Computed values

| formula | space group | theory | result |
|---|---|---|---|
| beta-HfB₂O₅ (011) | - | r²SCAN | surface energy per unit area 1.13 J m⁻² |
| orthorhombic Li₃N₂ | Immm | r²SCAN | calculated band gap 0.00 eV |